First-principles data

Within r2SCAN, YAgAl(10-10) surface (P-62m) (18.6 Å slab) is found to have a work function of 3.2 eV.
The (110) surface of Y2ZnIn (Fm-3m) (7.7 Å film) was studied in r2SCAN, where its work function equals 3.7 eV.
Within r2SCAN, Co2PtNi2Al5(110) surface (P4/mmm) (8.0 Å slab) is found to have a work function of 4.9 eV.
A (100)-oriented film of Y4Al2O (about 11 Å thick, orientation given in the ordered crystal's axes, with scandium in place of the outermost yttrium) was studied in HSE12s (remark: doubtful: this k-mesh is coarse for a metal), where its work function equals 3.1 eV.
Within HLE16, TiSi2-type RuAl2(100) surface (8.2 Å slab) is found to have a work function of 5.2 eV.
Within PBEsol, the (110) surface of Pt3Ni5 (P4/mmm) (3.8 Å film) is found to have a work function of 5.5 eV.
Within r2SCAN, Mg5Rh6Te(010) surface (Cmmm) (19.7 Å slab) is found to have a work function of 4.2 eV.
Within PBEsol, the (11-20) surface of NiAgCu3 (R3m) (6.5 Å film) is found to have a work function of 4.5 eV.
Within HSE06, MgYAu4Zn2(11-20) surface (R-3m) (4.5 Å slab) is found to have a work function of 4.0 eV.
Within mBEEF, PtPd3(100) surface (I4/mmm) (7.8 Å slab) is found to have a work function of 5.3 eV.
The (110) surface of Ru2ZnAl3 (P4/mmm) (8.8 Å film) was studied in r2SCAN, where its work function equals 4.6 eV.
Within r2SCAN+SOC, the (010) surface of ZrGe (Cmcm) (5.0 Å film) is found to have a work function of 3.5 eV.
TaPdZn2(110) surface (P4/mmm) (10.1 Å slab) was studied in r2SCAN+SOC, where its work function equals 4.5 eV.
A (110) film of IrCo2Al (about 7 Å thick) was studied in r2SCAN (remark: doubtful: the cell isn't fully relaxed), where its work function equals 4.6 eV.
Within PBEsol, Ag2Cu7(100) surface (C2/m) (20.8 Å slab) is found to have a work function of 4.5 eV.
In6Sn7(0001) surface (R-3m) (10.1 Å slab) was studied in r2SCAN, where its work function equals 4.1 eV.
Within r2SCAN, a (110) film of Ta3Nb4Rh (about 9 Å thick, with Mo for the outermost Nb) is found to have a work function of 4.6 eV.
La2Ni3Si2(001) surface (C2/m) (11.9 Å slab) was studied in WC, where its work function equals 3.0 eV.
Ti2Sn(001) surface (I4/mmm) (4.5 Å slab) was studied in BEEF-vdW, where its work function equals 3.4 eV.
Within r2SCAN, W5Mo(100) surface (C2/m) (9.5 Å slab) is found to have a work function of 4.1 eV.
MoRh2(001) surface (Pnma) (8.2 Å slab) was studied in r2SCAN, where its work function equals 4.2 eV.
Within PBEsol, YNi2Sb2(100) surface (P4/nmm) (8.7 Å slab) is found to have a work function of 4.2 eV.
A (100)-oriented film of In8Al (around 10 angstroms thick, outermost indium swapped out for cadmium) was studied in HSE06 (remark: doubtful), where its work function equals 3.8 eV.
TiVRuSn(110) surface (F-43m) (11.1 Å slab) was studied in HSE06, where its work function equals 4.3 eV.